Task: estimate the DFT-r2SCAN result for CdZnTe2 in I-42d.
Answer: net moment 0.00 μB per atom

Q: What does r2SCAN+U give for Co1 Cu1 F7 Rb1 in Pc, monoclinic?
A: The net moment is 0.00 μB per atom.